RPBE//rev-vdW-DF2 gives I* on Ru(0001) precovered with 1.3 hfac/nm² (1.59 nm² cell, hfac: hexafluoroacetylacetonate) (remark: the same calculation in rev-vdW-DF2 missed its lab check on clean surfaces; the clean surface's cell may differ in width) a change in adsorbate binding energy from the clean surface (positive = weakened, negative = strengthened) of -0.01 eV.